Simulation summary

At the BLYP level, NaAgCd4Ga2Se8 in Pm (remark: doubtful: it includes the strain energy of another functional's geometry) shows an alloy formation enthalpy from the Pmn21 parent compounds AgCd2GaSe4 and NaCd2GaSe4 of 1.150 meV atom⁻¹.